Computed values

Task: estimate the r²SCAN result for Ta3WB4 (Amm2).
Answer: E_f -0.76 eV/atom

Task: estimate the r²SCAN result for Ba3Hg4Pb7 (#12).
Answer: phonon-limited resistivity at 300 K along the most conductive direction (r2SCAN) 132.16 micro-ohm cm

Task: estimate the r2SCANh result for O2Sr (#139).
Answer: total (electronic + ionic) dielectric constant 11.8

Task: estimate the r²SCAN result for NdGeSi (Imma).
Answer: second-largest principal plasma energy ħω_p as a fraction of the largest 0.78, solar-weighted absorptance of a planar surface 36 %, visible light transmission (VLT) at 10 nm film thickness 24 %, negative of the ratio of the real to the imaginary part of the permittivity at 800 nm 0.47, optical reflectivity at a wavelength of 800 nm 68 % and reflectance difference between polarizations at 800 nm 15 points

Q: What does r²SCAN give for ScHf5N5 (R3m)?
A: The K0 is 238 GPa.

Task: estimate the r²SCAN result for Mn2Co3Si (P63/mmc).
Answer: K0 165 GPa

Q: What does r²SCAN give for a (001) slab of Al2Rh3Zn (#123)?
A: The workfunction is 4.44 eV.

Q: What does r2SCAN+rVV10 give for the (10-13) surface of LiGeSbTe3 (P3m1)?
A: The surface energy is 0.38 J/m2.

Q: What does r²SCAN give for La3Pd5 (#63)?
A: The r2SCAN resistivity of a square wire of width 8 nm at 300 K is 94.8 micro-ohm cm.

Task: estimate the Boltzmann equation in r2SCAN result for Cs2Pt3Se4 (#69).
Answer: coherence fraction κC/(κP + κC) at 300 K from r2SCAN BTE calculations 4.23 %, r2SCAN Boltzmann-transport lattice thermal conductivity anisotropy (highest/lowest direction) at 300 K 9.71, κ_lat along the lowest-conductivity axis (T = 300 K, BTE, r²SCAN) 0.28 W/(m·K), mean relative phonon linewidth at 300 K (BTE, r2SCAN) 1.44 % and average κL (r2SCAN, 300 K) 1.81 W/(m·K)

Q: What does strained cells' stresses (r2SCAN+rVV10) give for CdTe4Zn3 (#215)?
A: The longitudinal modulus M passed to AMSET is 77 GPa.

Q: What does r²SCAN give for LiTi4N4 (I4/m)?
A: The spin polarization of the current (negative for minority spin) is 0.00 %, the minimum plasma energy ħω_p over all directions is 3.58 eV, the largest principal plasma frequency is 5.82 eV, the ρ × λ is 12.5 10⁻¹⁶ Ω m², the ρλ figure of merit along the optimum axis is 7.5 10⁻¹⁶ Ω m² and the resistivity–mean free path product along the least favorable axis is 18.6 10⁻¹⁶ Ω m².